rev-vdW-DF2 predicts that MoOI3 on O/Mo(110) at an O precoverage of 8.0 atoms/nm² (A = 1.12 nm²) (remark: the layer rearranges into a higher form than its reference, and a lower one may exist) has a shortest adsorbate-surface Mo-Mo bond length of 2.53 Å, a nearest surface Mo distance from adsorbate I of 2.86 Å, a nearest surface Mo distance from adsorbate O of 2.07 Å, a longest Mo–I bond in the adsorbed species of 2.86 Å and an internal Mo-O bond length of the adsorbate of 2.13 Å. rev-vdW-DF2 gives Mo(N(CH3)2) adsorbed on Mo/N-terminated β-Mo2N(001) a shortest adsorbate-surface Mo-Mo bond length of 2.28 Å, a nearest surface Mo distance from adsorbate N of 2.19 Å, an internal Mo-N bond length of the adsorbate of 2.12 Å and a longest C–N bond in the adsorbed species of 1.48 Å.